Simulation summary

Q: What does r2SCAN meta-GGA give for Ti2Hf3Ge3 [#193]?
A: The CIE L* is 78, the CIELAB a* (+ red, − green) is -2, the CIELAB b* is 1 and the CIELAB chroma is 2.

Q: What does r2SCAN meta-GGA give for Al4Pt3IrY2 [#115]?
A: The CIE L* is 79, the CIELAB a* (+ red, − green) is 1, the CIELAB b* is 6 and the CIELAB chroma is 6.

Task: estimate the r2SCAN meta-GGA result for Zn3Au2 [#164].
Answer: CIE L* 84, CIELAB a* (+ red, − green) -1, CIELAB b* 1 and CIELAB chroma 2

Task: estimate the r2SCAN+rVV10 result for CaLaBi [I4/mmm].
Answer: CIE L* 66, CIELAB a* (+ red, − green) -4, CIELAB b* -4 and CIELAB chroma 6

Task: estimate the r2SCAN meta-GGA result for AuV6 [#148].
Answer: CIE L* 80, CIELAB a* (+ red, − green) 0.00, CIELAB b* 1 and CIELAB chroma 1

Q: What does r2SCAN meta-GGA give for Pd6Y2Ge [#164]?
A: The CIE L* is 79, the CIELAB a* (+ red, − green) is 0.00, the CIELAB b* is 3 and the CIELAB chroma is 3.

Q: What does r2SCAN meta-GGA give for NbPtSi [P-62m]?
A: The CIE L* is 76, the CIELAB a* (+ red, − green) is -1, the CIELAB b* is 5 and the CIELAB chroma is 5.

Task: estimate the r2SCAN meta-GGA result for Ta2La3P2N4 [#139].
Answer: CIE L* 70, CIELAB a* (+ red, − green) -3, CIELAB b* 3 and CIELAB chroma 5

Task: estimate the r2SCAN+rVV10 result for Ba6SbS2Cl3 [#12].
Answer: CIE L* 42, CIELAB a* (+ red, − green) -7, CIELAB b* -3 and CIELAB chroma 7

Task: estimate the r2SCAN meta-GGA result for PtNdSi [#109].
Answer: CIE L* 75, CIELAB a* (+ red, − green) 1, CIELAB b* 16 and CIELAB chroma 16

Q: What does r2SCAN meta-GGA give for Cu3BaS3 [#148]?
A: The CIE L* is 51, the CIELAB a* (+ red, − green) is -2, the CIELAB b* is -12 and the CIELAB chroma is 12.

Q: What does r2SCAN meta-GGA give for Co2AuAl3 [P4/mmm]?
A: The CIE L* is 72, the CIELAB a* (+ red, − green) is -1, the CIELAB b* is -3 and the CIELAB chroma is 3.

Task: estimate the r2SCAN meta-GGA result for Pt6SrP2 [#205].
Answer: CIE L* 76, CIELAB a* (+ red, − green) 3, CIELAB b* 3 and CIELAB chroma 4

Task: estimate the r2SCAN meta-GGA result for TaPtSi [Pnma].
Answer: CIE L* 74, CIELAB a* (+ red, − green) 3, CIELAB b* 0.00 and CIELAB chroma 3

Q: What does r2SCAN+rVV10 give for CdBa2 [#139]?
A: The CIE L* is 78, the CIELAB a* (+ red, − green) is 2, the CIELAB b* is 8 and the CIELAB chroma is 8.

Q: What does r2SCAN meta-GGA give for AlPd6La [#123]?
A: The CIE L* is 79, the CIELAB a* (+ red, − green) is 1, the CIELAB b* is 4 and the CIELAB chroma is 4.

Q: What does r2SCAN meta-GGA give for In9Zn2Ca3 [#71]?
A: The CIE L* is 86, the CIELAB a* (+ red, − green) is -1, the CIELAB b* is -2 and the CIELAB chroma is 2.

Task: estimate the r2SCAN meta-GGA result for Sr2Ni5B4 [C2/m].
Answer: CIE L* 77, CIELAB a* (+ red, − green) 3, CIELAB b* 6 and CIELAB chroma 6

Task: estimate the r2SCAN meta-GGA result for Au6BaSi2 [#123].
Answer: CIE L* 73, CIELAB a* (+ red, − green) -2, CIELAB b* -6 and CIELAB chroma 7

Q: What does r2SCAN meta-GGA give for V2ReSi [Ama2]?
A: The CIE L* is 81, the CIELAB a* (+ red, − green) is 1, the CIELAB b* is 0.00 and the CIELAB chroma is 1.

Q: What does r2SCAN meta-GGA give for Ti2Zr2GeSi [#99]?
A: The CIE L* is 76, the CIELAB a* (+ red, − green) is 1, the CIELAB b* is 1 and the CIELAB chroma is 1.

Task: estimate the r2SCAN meta-GGA result for AlPd6Mn [#123].
Answer: CIE L* 82, CIELAB a* (+ red, − green) -3, CIELAB b* -2 and CIELAB chroma 4

Task: estimate the r2SCAN meta-GGA result for AlNiCoMn [#216].
Answer: CIE L* 77, CIELAB a* (+ red, − green) -3, CIELAB b* 4 and CIELAB chroma 5

Q: What does r2SCAN meta-GGA give for Pd2Rh7La3 [#166]?
A: The CIE L* is 82, the CIELAB a* (+ red, − green) is 1, the CIELAB b* is 4 and the CIELAB chroma is 4.